According to DSH, Cd1 Hg1 Mg1 Te4 Zn1 [Pm] has a theoretical band gap of 1.86 eV. At the SCAN0 level, Br1 Cs1 H1 O1 Rb1 [P1] (fixed CsRbHOCl cell) shows a theoretical band gap of 5.79 eV.